{"compound": "TaMo₅", "space_group": "P-3m1", "system": "(10-10) slab, 7.7 Å film", "method": "r²SCAN", "WF [eV]": 4.17}
{"compound": "URuB4", "space_group": "Cmmm", "system": "(010) surface, 14.0 Å film", "method": "GGA-PBEsol", "WF [eV]": 3.20}
{"compound": "Na3TeF", "space_group": "Pm-3m", "method": "MS-PBEl", "computed largest E_g near the Fermi energy [eV]": 3.096, "computed energy separation between the highest filled and lowest empty states [eV]": 3.096}
{"compound": "Ta₂WVS₈", "space_group": "Pmm2", "method": "r2SCAN+D3(BJ)", "net magnetization [μB/atom]": 0.19}
{"compound": "Ta6NbN7", "space_group": "Pm", "system": "W substituting for Ta (site 2 of 3), 1 in 12", "method": "r2SCAN+rVV10+SOC", "mean density of states in a window of roughly ±0.4 eV centred on E_F [states/eV per atom]": 0.101}
{"compound": "Hf₂AgCu", "space_group": "P4mm", "system": "Zn-on-Ag substitution, 1 in 8", "method": "HSE", "energy of substitution [eV]": -0.06}
{"compound": "chalcopyrite silver indium ditelluride", "system": "Re-on-Ag substitution, 1 in 10", "method": "mBEEF", "remark": "doubtful: the moment doesn't fit the electron count, so bands are partly filled on this k-mesh", "net spin magnetic moment per cell [Bohr magnetons]": 1.751, "highest spin moment of any atom [Bohr magnetons]": 0.993}
{"compound": "MgCd₃HgTe₅", "space_group": "R3m", "method": "HSE", "computed largest E_g near the Fermi energy [eV]": 1.116, "computed energy separation between the highest filled and lowest empty states [eV]": 1.116}
{"compound": "Sc3Pd2In3", "space_group": "P-62m", "method": "HSE", "remark": "doubtful: it includes the strain energy of another functional's geometry", "ΔH_f [eV per atom]": -0.83}
{"compound": "Sr₂TcO₄", "space_group": "I4/mmm", "system": "(001) slab, 19.2 Å film", "method": "GGA-PBEsol", "mean density of states in a window of roughly ±0.2 eV centred on E_F [states/eV per atom]": 0.327}
{"compound": "ScHfPt₄Si₂", "space_group": "Amm2", "system": "neutral Hf on the Pt site (site 2 of 2), 32-atom cell, from the pure elements", "method": "GGA-PBEsol", "formation energy [eV]": 1.84}
{"compound": "Mg₂CdHg₂Te₅", "space_group": "C222", "method": "GGA-PBEsol", "energy relative to the composition-weighted average of Mg₂Cd₃Te₅ and Mg₂Hg₃Te₅ in their I-4m2 forms [meV atom⁻¹]": 1.682}
{"compound": "Ga₂MnWO₈", "space_group": "Cmmm", "system": "(100) slab, 9.5 Å film", "method": "HSE", "valence band maximum below the vacuum level [eV]": 7.65}
{"compound": "KAgHfF₆", "space_group": "P312", "system": "neutral He interstitial defect, 27-atom cell", "method": "HSE", "computed largest E_g near the Fermi energy [eV]": 5.412, "computed energy separation between the highest filled and lowest empty states [eV]": 5.412}
{"compound": "NbMo₃S₃Se₅", "space_group": "Cm", "system": "Bi-on-Se substitution (site 3 of 5), 1 in 10", "method": "rVV10", "energy of substitution [eV]": 1.95}
{"compound": "BaSrMnO₄", "space_group": "I4mm", "system": "La-on-Sr substitution, 1 in 4", "method": "GGA-PBEsol", "energy of substitution [eV]": -1.77}
{"compound": "CsReCl₆", "space_group": "R-3", "method": "PET-OMat-S (machine-learned potential)", "elastic stiffness coefficient c44 [GPa]": 2.50, "ν_VRH": 0.319, "longitudinal wave speed c_L in a polycrystal [km s⁻¹]": 1.672, "S-wave velocity of the polycrystalline material [km s⁻¹]": 0.863, "Debye temperature (elastic) [K]": 90.76}
{"compound": "Ru₅Ni₃", "space_group": "P-6m2", "system": "Ag-on-Ru substitution (site 2 of 3), 20% Ag", "method": "r²SCAN", "unit-cell parameter a [Å]": 2.665, "cell length c [Å]": 16.86, "average distance from the dopant site to its 12 nearest neighbors [Å]": 2.741, "atomic volume change ΔΩ/Ω_0 [%]": 3.315}
{"compound": "Cs₂ZrCl₄Br₂", "space_group": "C2/m", "method": "DFT-LDA", "remark": "doubtful", "harmonic average of the effective mass of holes over crystal directions [m0]": 3.087}
{"compound": "PdAuAl₄", "space_group": "P4/mmm", "system": "(101) slab, 6.9 Å film", "method": "optB88-vdW", "computed E_g [eV]": 0.00}
{"compound": "Ba₄O₃", "space_group": "P-43m", "system": "Cs-on-Ba substitution, 1 in 16", "method": "r2SCAN+D4", "remark": "doubtful: the moment doesn't fit the electron count, so bands are partly filled on this k-mesh", "net spin magnetic moment per cell [Bohr magnetons]": 0.852, "highest spin moment of any atom [Bohr magnetons]": 0.026}
{"compound": "YCu₂Zn₃", "space_group": "P6/mmm", "system": "Sc-on-Y substitution, 1 in 6", "method": "r²SCAN", "mean density of states in a window of roughly ±0.4 eV centred on E_F [states/eV per atom]": 0.441}
{"compound": "SrCuSF", "space_group": "P4/nmm", "system": "(100) slab, 17.5 Å film", "method": "r²SCAN", "E_vac − E_CBM [eV]": 1.71}
{"compound": "Cs₂KRbMg₂Cd₂Sb₄", "space_group": "Fmm2", "method": "GGA-PBEsol", "remark": "doubtful: the gap is so narrow that the bands may be inverted", "harmonic average of the effective mass of holes over crystal directions [m0]": 0.365}
{"compound": "Ni₈Cu", "space_group": "I4/mmm", "system": "neutral Cu on the Ni site (next to 1 Cu and 11 Ni), 27-atom cell, Ni-rich", "method": "GGA-PBEsol", "formation energy [eV]": -0.09}
{"compound": "LaYBi", "space_group": "I4/mmm", "method": "HSEsol+SOC", "computed E_g [eV]": 0.00}
{"compound": "CsNaZnS2", "system": "(001) film, about 8 Å thick (on the ordered crystal's own axes)", "method": "BLYP", "valence band maximum below the vacuum level [eV]": 3.67}
{"compound": "Fe2C", "system": "(010) film, about 10 Å thick, with Ni for the outermost Fe", "method": "HSE", "remark": "doubtful", "WF [eV]": 4.99}
{"compound": "H4CoO2Br2", "space_group": "C2/m", "system": "neutral O interstitial, 27-atom cell", "method": "HSE", "remark": "doubtful", "computed largest E_g near the Fermi energy [eV]": 3.891}
{"compound": "anti-CdI2-type Ti2O", "space_group": "P-3m1", "system": "Au substituting for Ti, 5.56% Au", "method": "HSE", "mean density of states in a window of roughly ±0.4 eV centred on E_F [states/eV per atom]": 0.300}
{"compound": "InAl₂P₂As", "space_group": "Cm", "method": "LAK", "remark": "doubtful: it includes the strain energy of another functional's geometry", "ΔH_f [eV per atom]": -0.61}
{"compound": "Y₂MnSe₄", "space_group": "I4₁/amd", "method": "BEEF-vdW", "highest spin moment of any atom [Bohr magnetons]": 4.326}